{"compound": "gas-phase ligand-exchange reaction TaH₃Br₂ + BH₃ → TaH₄Br + BH₂Br", "method": "collision-limit rate theory on ωB97M-V//ωB97X-D3(BJ)", "remark": "not checked against measurements; no saddle was found, and the real rate may be far lower; the pair may be trapped as a complex", "upper bound on log10(reaction probability per collision) at 100 °C (high-pressure limit)": -14.9, "upper bound on log10(reaction probability per collision) at 200 °C (high-pressure limit)": -11.5, "upper bound on log10(reaction probability per collision) at 300 °C (high-pressure limit)": -9.4, "upper bound on log10(reaction probability per collision) at 400 °C (high-pressure limit)": -7.9}
{"compound": "gas-phase ligand-exchange reaction ZrF₄ + GeH₄ → ZrHF₃ + GeH₃F", "method": "collision-limit rate theory on ωB97M-V//ωB97X-D3(BJ)", "remark": "not checked against measurements; no saddle was found, and the real rate may be far lower", "upper bound on log10(reaction probability per collision) at 100 °C (high-pressure limit)": -21.6, "upper bound on log10(reaction probability per collision) at 200 °C (high-pressure limit)": -16.8, "upper bound on log10(reaction probability per collision) at 300 °C (high-pressure limit)": -13.6, "upper bound on log10(reaction probability per collision) at 400 °C (high-pressure limit)": -11.4}
{"compound": "protolytic elimination of HBr from Sc(OH)₂Br + H₂O to form Sc(OH)₃ in the gas phase", "method": "collision-limit rate theory on ωB97M-V//ωB97X-D3(BJ)", "remark": "this method missed its lab check on rates; no saddle was found, and the real rate may be far lower; a structure keeps a stray imaginary mode", "upper bound on log10(reaction probability per collision) at 100 °C (high-pressure limit)": -7.4, "upper bound on log10(reaction probability per collision) at 200 °C (high-pressure limit)": -5.9, "upper bound on log10(reaction probability per collision) at 300 °C (high-pressure limit)": -4.9, "upper bound on log10(reaction probability per collision) at 400 °C (high-pressure limit)": -4.2}
{"compound": "gas-phase ligand-exchange reaction TaH₂I₃ + BH₃ → TaH₃I₂ + BH₂I", "method": "collision-limit rate theory on ωB97M-V//ωB97X-D3(BJ)", "remark": "not checked against measurements; no saddle was found, and the real rate may be far lower; the pair may be trapped as a complex", "upper bound on log10(reaction probability per collision) at 100 °C (high-pressure limit)": -8.5, "upper bound on log10(reaction probability per collision) at 200 °C (high-pressure limit)": -6.3, "upper bound on log10(reaction probability per collision) at 300 °C (high-pressure limit)": -4.9, "upper bound on log10(reaction probability per collision) at 400 °C (high-pressure limit)": -3.9}